Mg2PdSb [F-43m] by r²SCAN => formation energy per atom -0.23 eV/atom